{"compound": "HBr adsorbed on bare Cu(100)", "system": "coverage 0.99 per nm², intact", "method": "r²SCAN+rVV10", "remark": "at best metastable, as a reacted form is lower in r2SCAN+rVV10", "adsorbate charge state from Bader charge analysis (net charge, electron gain negative) [e]": -0.04, "ΔΦ [eV]": -0.47}
{"compound": "trifluoroacetylacetone (enol) adsorbed on Ru(0001), with a full layer of H in fcc hollows", "system": "coverage 0.99 per nm², intact", "method": "r²SCAN+rVV10", "adsorbate charge state from Bader charge analysis (net charge, electron gain negative) [e]": -0.04, "ΔΦ [eV]": -0.18}
{"compound": "Ni(acac)2 adsorbed on Al/Ni-terminated NiAl(110) precovered with 1.2 acac per nm²", "system": "1.64 nm² cell, acac: acetylacetonate", "method": "rev-vdW-DF2", "sum of net atomic Bader charges over the adsorbate [e]": -0.93, "Δφ on adsorption [eV]": -0.32, "largest harmonic frequency of the adsorbed species [cm^-1]": 3093}
{"compound": "Si(nPr)Cl3 adsorbed on amorphous Al2O3 with 7.2 OH per nm²", "system": "coverage 0.90 per nm², intact", "method": "r²SCAN+rVV10", "remark": "one small patch, and a learned potential made the glass; the surface is metastable, as it has a lower form; at best metastable, as a reacted form is lower in r2SCAN+rVV10; a bond of the surface opens", "adsorbate charge state from Bader charge analysis (net charge, electron gain negative) [e]": 0.02, "VL shift upon adsorption [eV]": 0.35}
{"compound": "HF/β-Si3N4(10-10) adsorption system, bare surface", "system": "coverage 0.76 per nm², intact", "method": "r²SCAN+rVV10", "remark": "at best metastable, as a reacted form is lower in r2SCAN+rVV10", "adsorbate charge state from Bader charge analysis (net charge, electron gain negative) [e]": -0.01, "VL shift upon adsorption [eV]": -0.49}
{"compound": "NH adsorbed on Si-terminated ZrSi2(021) (axes c < a < b)", "method": "rev-vdW-DF2", "sum of net atomic Bader charges over the adsorbate [e]": -1.33, "adsorption-induced work function change at a coverage of one adsorbate per 0.92 nm² [eV]": -0.30, "largest harmonic frequency of the adsorbed species [cm^-1]": 3415}
{"compound": "iPrOH adsorbed on Si(110), with one H on each top Si atom", "system": "coverage 0.80 per nm², intact", "method": "r²SCAN+rVV10", "adsorbate charge state from Bader charge analysis (net charge, electron gain negative) [e]": -0.01, "VL shift upon adsorption [eV]": -0.09}
{"compound": "MoCl5 on an a-SiO2 slab with a surface density of 4.1 F per nm²", "system": "coverage 0.69 per nm², intact", "method": "r²SCAN+rVV10", "remark": "one small patch, and a learned potential made the glass; the surface is metastable, as it has a lower form", "adsorbate charge state from Bader charge analysis (net charge, electron gain negative) [e]": 0.04, "VL shift upon adsorption [eV]": -0.29, "absolute value of the Hirshfeld magnetic moment on the adsorbate [μ_B]": 0.98}
{"compound": "CH3N adsorbate on the silicon-terminated (111) face of TiSi2 in the C54 structure", "method": "rev-vdW-DF2", "sum of net atomic Bader charges over the adsorbate [e]": -1.48, "adsorption-induced work function change at a coverage of one adsorbate per 1.36 nm² [eV]": -0.29, "largest harmonic frequency of the adsorbed species [cm^-1]": 2999}
{"compound": "Ta(NMe2)5 adsorbed on bare β-Ga2O3(010)", "system": "coverage 0.73 per nm², intact", "method": "r²SCAN+rVV10", "remark": "partly dissociated, with a bond stretched by over 18%; the surface is metastable, as it has a lower form; at best metastable, as a reacted form is lower in r2SCAN+rVV10", "adsorbate charge state from Bader charge analysis (net charge, electron gain negative) [e]": 0.30, "VL shift upon adsorption [eV]": -1.76}
{"compound": "CO on Co/Si-terminated CoSi(100) in the presence of preadsorbed silicon (13.7 × 10¹⁴ atoms/cm²)", "system": "1.17 nm² cell", "method": "rev-vdW-DF2", "remark": "an adsorbed state may be short-lived", "sum of net atomic Bader charges over the adsorbate [e]": -1.01, "Δφ on adsorption [eV]": 0.29, "largest harmonic frequency of the adsorbed species [cm^-1]": 1713}
{"compound": "ZnF adsorbate on Rh(111)", "method": "rev-vdW-DF2", "sum of net atomic Bader charges over the adsorbate [e]": 0.09, "adsorption-induced work function change at a coverage of one adsorbate per 1.01 nm² [eV]": 0.99, "largest harmonic frequency of the adsorbed species [cm^-1]": 622}
{"compound": "HCN adsorbed on Ir(111) with an C precoverage of 3.9 nm⁻²", "system": "1.03 nm² cell", "method": "rev-vdW-DF2", "remark": "the search may have missed a lower arrangement of the layer", "sum of net atomic Bader charges over the adsorbate [e]": -0.01, "Δφ on adsorption [eV]": -1.19, "largest harmonic frequency of the adsorbed species [cm^-1]": 3368}
{"compound": "Ru(CO)(ads) on RuAl(100) with Al termination", "method": "rev-vdW-DF2", "sum of net atomic Bader charges over the adsorbate [e]": -1.90, "adsorption-induced work function change at a coverage of one adsorbate per 1.07 nm² [eV]": 1.24, "largest harmonic frequency of the adsorbed species [cm^-1]": 1934}
{"compound": "H2S adsorbed on bare Au(111)", "system": "coverage 0.86 per nm², intact", "method": "r²SCAN+rVV10", "remark": "the real surface's reconstruction is left out", "adsorbate charge state from Bader charge analysis (net charge, electron gain negative) [e]": 0.18, "ΔΦ [eV]": -0.56}
{"compound": "SiH4 on the bare p(2×2)-reconstructed Ge(100) surface with buckled dimers", "system": "coverage 0.78 per nm², intact", "method": "r²SCAN+rVV10", "adsorbate charge state from Bader charge analysis (net charge, electron gain negative) [e]": 0.03, "VL shift upon adsorption [eV]": -0.27}
{"compound": "adsorbed N2 on Mo(110) with preadsorbed NH at 7.1 per nm²", "system": "1.12 nm² cell", "method": "rev-vdW-DF2", "remark": "the layer has a lower arrangement that the search missed; the search may have missed a lower arrangement of the layer", "sum of net atomic Bader charges over the adsorbate [e]": -1.38, "Δφ on adsorption [eV]": 0.16, "largest harmonic frequency of the adsorbed species [cm^-1]": 1131}
{"compound": "clean NiO(100) with adsorbed TiCl4", "system": "coverage 0.73 per nm², intact", "method": "r²SCAN+rVV10", "remark": "no Hubbard U", "adsorbate charge state from Bader charge analysis (net charge, electron gain negative) [e]": -0.26, "VL shift upon adsorption [eV]": 0.59, "absolute value of the Hirshfeld magnetic moment on the adsorbate [μ_B]": 0.00}
{"compound": "adsorbed MoO2Cl2 on a fluorinated monoclinic HfO2 (-111) surface carrying 18.3 F atoms per nm²", "system": "coverage 0.76 per nm², intact", "method": "r²SCAN+rVV10", "remark": "the surface is metastable, as it has a lower form; a bond of the surface opens", "adsorbate charge state from Bader charge analysis (net charge, electron gain negative) [e]": 0.08, "VL shift upon adsorption [eV]": -0.54}
{"compound": "Ni(cyclo[CCHCHCHCH])(CH2CHCH2) adsorbed on Ni/Si-terminated NiSi(111)", "method": "rev-vdW-DF2", "sum of net atomic Bader charges over the adsorbate [e]": -1.53, "adsorption-induced work function change at a coverage of one adsorbate per 1.16 nm² [eV]": -0.28, "largest harmonic frequency of the adsorbed species [cm^-1]": 3129}
{"compound": "TiBr4/c-TaN(100), clean surface, distorted", "system": "coverage 0.65 per nm², intact", "method": "r²SCAN+rVV10", "remark": "the thin slab distorts; the surface is metastable, as it has a lower form", "adsorbate charge state from Bader charge analysis (net charge, electron gain negative) [e]": -0.97, "ΔΦ [eV]": 0.55}
{"compound": "atomic O adsorbed on Ni-terminated δ-Ni2Si(100) (axes b < a < c)", "method": "rev-vdW-DF2", "sum of net atomic Bader charges over the adsorbate [e]": -1.30, "adsorption-induced work function change at a coverage of one adsorbate per 1.05 nm² [eV]": 0.24, "largest harmonic frequency of the adsorbed species [cm^-1]": 684}
{"compound": "CHC adsorbate on Pt(111)", "method": "rev-vdW-DF2", "sum of net atomic Bader charges over the adsorbate [e]": -0.24, "adsorption-induced work function change at a coverage of one adsorbate per 1.29 nm² [eV]": -0.35, "largest harmonic frequency of the adsorbed species [cm^-1]": 3161}
{"compound": "Ta(NtBu)(NEt2)3 adsorbed on TiN(111), with a full layer of O in the places of the next N", "system": "coverage 0.68 per nm², intact", "method": "r²SCAN+rVV10", "remark": "an idealized termination; a bond of the surface opens", "adsorbate charge state from Bader charge analysis (net charge, electron gain negative) [e]": 0.28, "ΔΦ [eV]": -1.96}
{"compound": "SiCl4 adsorbed on OH/H2O-terminated GaN(0001), 3 OH and 1 H2O per 4 top Ga atoms", "system": "coverage 0.95 per nm², intact", "method": "r²SCAN+rVV10", "remark": "partly dissociated, with a bond stretched by over 18%; the slab has an unscreened polarization field; the surface is metastable, as it has a lower form; at best metastable, as a reacted form is lower in r2SCAN+rVV10; a bond of the surface opens", "adsorbate charge state from Bader charge analysis (net charge, electron gain negative) [e]": 0.10, "VL shift upon adsorption [eV]": 1.14}
{"compound": "B atom adsorbed on the Si-terminated CoSi2(111) surface", "method": "rev-vdW-DF2", "sum of net atomic Bader charges over the adsorbate [e]": -0.78, "adsorption-induced work function change at a coverage of one adsorbate per 1.12 nm² [eV]": -0.15, "largest harmonic frequency of the adsorbed species [cm^-1]": 579}
{"compound": "RuCp2 adsorbed on fluorinated anatase TiO2(101), with 5.2 terminal F and 5.2 bridging F per nm²", "system": "coverage 0.86 per nm², intact", "method": "r²SCAN+rVV10", "remark": "the gap nearly closes, so it's sensitive to the cell and method", "adsorbate charge state from Bader charge analysis (net charge, electron gain negative) [e]": 0.53, "VL shift upon adsorption [eV]": -1.98, "absolute value of the Hirshfeld magnetic moment on the adsorbate [μ_B]": 0.49}
{"compound": "Ti(N(CH3)2)2Cp adsorbed on Al-terminated Al3Ti(110)", "method": "rev-vdW-DF2", "sum of net atomic Bader charges over the adsorbate [e]": -0.66, "adsorption-induced work function change at a coverage of one adsorbate per 1.87 nm² [eV]": -0.68, "largest harmonic frequency of the adsorbed species [cm^-1]": 3157}
{"compound": "Ir(CO)3 on the Si-terminated IrSi(011) surface (axes b < a < c)", "method": "rev-vdW-DF2", "sum of net atomic Bader charges over the adsorbate [e]": -0.95, "adsorption-induced work function change at a coverage of one adsorbate per 1.57 nm² [eV]": 0.39, "largest harmonic frequency of the adsorbed species [cm^-1]": 2022}
{"compound": "WF6 adsorbed on a free monolayer of MoS2", "system": "coverage 0.72 per nm², intact", "method": "r²SCAN+rVV10", "adsorbate charge state from Bader charge analysis (net charge, electron gain negative) [e]": -0.04, "VL shift upon adsorption [eV]": -0.01}
{"compound": "CH3CHC adsorbed on Si-terminated Mo3Si(110)", "method": "rev-vdW-DF2", "sum of net atomic Bader charges over the adsorbate [e]": -1.20, "adsorption-induced work function change at a coverage of one adsorbate per 1.35 nm² [eV]": -0.17, "largest harmonic frequency of the adsorbed species [cm^-1]": 3008}
{"compound": "SiMe3(NEt2) adsorbed on diamond(100)-(2×1), with one H on each dimer atom", "system": "coverage 0.99 per nm², intact", "method": "r²SCAN+rVV10", "adsorbate charge state from Bader charge analysis (net charge, electron gain negative) [e]": -0.01, "VL shift upon adsorption [eV]": -0.05}